Calculated properties

r²SCAN predicts that H at the Σ13 symmetric tilt grain boundary of hcp Ru with boundary plane (31$\bar{4}$0) and tilt axis [0001] (one solute atom per 0.83 nm²) (remark: this method missed its lab check) has a segregation energy from an interstitial site in bulk Ru (negative if bound) (most stable site) of -0.22 eV.